First-principles data

Ba2ZrPbO6 [C2/m, no. 12]
functional: PBEsol
energy of formation: -2.59 eV/atom

TaNbRu2Co2Al2 [P-4m2, no. 115], m/n superlattice, m = 2, n = 2
functional: SOGGA
energy of formation: -0.49 eV/atom

Ba4Pt2CuAu [R3m, no. 160], m/n superlattice, m = 1, n = 1
functional: PBEsol
energy of formation: -0.49 eV/atom

α-ZrSi [Pnma]
functional: MS-PBEl
remark: doubtful: it includes the strain energy of another functional's geometry
energy of formation: -0.91 eV/atom
experimental value: formation enthalpy = -37 kcal/mol (FeB type, 298 K)

CsRbCd2Sb2 [P4mm, no. 99]
functional: r2SCAN+rVV10
energy of formation: -0.51 eV/atom

RbCsKCu3P2 [R3m, no. 160], m/n superlattice, m = 1, n = 1
functional: PET-OMat-S+D3(BJ) (machine-learned potential)
energy of formation: -0.25 eV/atom

Ta4W2TiAl [P4/mmm], 2 + 2 superlattice
functional: MS-B86bl
energy of formation: -0.05 eV/atom

tantalum disilicide (TaSi2) [I4/mmm, no. 139]
functional: PBEsol
energy of formation: -0.51 eV/atom
experimental value: TaSi2 (hexagonal, P6222): formation enthalpy = -119.2 kJ/mol, or -0.4118 eV/atom

ZrRu2Ge2 [I4/mmm, no. 139]
functional: vdW-DF
remark: doubtful: it includes the strain energy of another functional's geometry
energy of formation: -0.24 eV/atom

Pt2In3 [P-3m1, no. 164]
functional: HSE06
remark: doubtful: it includes the strain energy of another functional's geometry
energy of formation: -0.67 eV/atom

CsPbAs [R3m, no. 160]
functional: RPA@r2SCAN
energy of formation: -0.41 eV/atom

TlSb2 [P6/mmm, no. 191]
functional: LDA
energy of formation: 0.07 eV/atom